Ba10 In2 N3 (No. 12) by r²SCAN+rVV10 => formation energy per atom -0.53 eV/atom
Pb4Hf2Nb2O13 (P1) by r2SCAN => formation energy per atom -2.59 eV/atom
Br1 Cd1 I1 (No. 156) by r²SCAN+rVV10 => formation energy per atom -0.86 eV/atom
As4 Ni2 Pd2 Ti3 (No. 6) by r2SCAN => formation energy per atom -0.76 eV/atom
Ca1 Cu1 Mg4 (No. 51) by r2SCAN => formation energy per atom -0.09 eV/atom
Nb2 Pt1 S2 Se4 (No. 12) by r²SCAN+rVV10 => formation energy per atom -0.88 eV/atom
Gd5 O1 Sn3 (No. 140) by r2SCAN => formation energy per atom -1.40 eV/atom
C5H5Cs (Pnma) by r²SCAN+rVV10 => formation energy per atom -0.14 eV/atom